DFT results

ZrNi2Si2 (space group I4/mmm) by DFT-r2SCAN => bulk modulus B_0 184 GPa
CaSn (space group P4/mmm) by DFT-PBEsol => bulk modulus B_0 44 GPa
Zn2(NH2)Cl3 (space group C2) by r2SCAN+rVV10 => bulk modulus B_0 22 GPa
ErNb3C4 (space group P2/c) by DFT-r2SCAN => bulk modulus B_0 261 GPa